Calculated properties

GGA-PBEsol gives AgBaAsO4 (Cmcm) a lowest Γ-point phonon frequency excluding acoustic modes (imaginary reported as negative) of 31.69 cm⁻¹, an orientationally averaged electronic relative permittivity εr,∞ of 3.835 and a long-wavelength index of refraction (isotropic average) of 1.958.

PET-OMat-S (machine-learned potential) gives MoCaSe4 (I41/a) (same cell size and shape as SrMoSe4) a lowest Γ-point phonon frequency excluding acoustic modes (imaginary reported as negative) of 24.91 cm⁻¹.

GGA-PBEsol gives AlB2N3 (P3m1) a lowest Γ-point phonon frequency excluding acoustic modes (imaginary reported as negative) of 233.5 cm⁻¹, a κl,avg (300 K) of 122.7 W/(m K), a phonon thermal conductivity perpendicular to the c-axis at 300 K of 139.6 W/(m K), a lattice thermal conductivity κL along c at 300 K of 88.91 W/(m K) and an isotropic average of the lattice thermal conductivity tensor at 300 K in the absence of isotopic disorder of 131.5 W/(m K).

HSE12s predicts that SnCuPdLu (F-43m) (same cell size and shape as ScPdCuSn) has a lowest Γ-point phonon frequency excluding acoustic modes (imaginary reported as negative) of 116.8 cm⁻¹.

GGA-PBEsol predicts that Ti3SnO8 (P-43m) (on the lattice of Zr3SnO8) has a lowest Γ-point phonon frequency excluding acoustic modes (imaginary reported as negative) of -220.1 cm⁻¹.

r²SCAN predicts that TiNi2 (Fd-3m) (-0.8% uniaxial strain along [001]) has a lowest Γ-point phonon frequency excluding acoustic modes (imaginary reported as negative) of -32.20 cm⁻¹.

SevenNet-0 (machine-learned potential) gives CuNi4Sc (F-43m) a lowest Γ-point phonon frequency excluding acoustic modes (imaginary reported as negative) of 66.25 cm⁻¹.

GGA-PBEsol predicts that ordered In0.75Ga0.25Se (Cmcm) has a lowest Γ-point phonon frequency excluding acoustic modes (imaginary reported as negative) of -48.09 cm⁻¹.